Computed values

At the r2SCAN level, a Zn atom (bonded to 4 O; 3.67 Å from the defect) at interstitial H (charge +1; as a hydroxyl; nearest metals In at 2.4 Å, In at 2.7 Å, Zn at 2.8 Å, Ga at 2.8 Å and In at 2.9 Å) in amorphous InGaZnO4 (a-InGaZnO4) (remark: such values missed their lab check; a learned potential made the glass) shows an electric quadrupole interaction constant C_Q(⁶⁷Zn) of 19.8 MHz and an asymmetry η_Q of the quadrupole coupling tensor of 0.38.